## FeNi6Ge (P4/mmm), Co_Fe, 1 in every 4 substituted
PET-OMat-S (machine-learned potential) results
energy of substitution: 0.5 eV